- alpha-cristobalite SiO2 (101) surface carrying 4.9 × 10¹⁴ single silanols/cm², band of the O-H stretch of hydrogen-bonded OH bonded to Si (the higher in wavenumber of 2 such; one mode per cell) at the reacting site before the step Ta-O-H* + HfCl4 → Ta-O-HfCl3* + HCl (earlier: TaCl5 binds at O-H and loses Cl as HCl, then H2O replaces the grafted group's Cl with OH, releasing HCl (four times)), A_cell = 1.6 nm²: rev-vdW-DF2 (remark: not checked against measurements) infrared intensity (per cell, field normal to the surface) 13 km/mol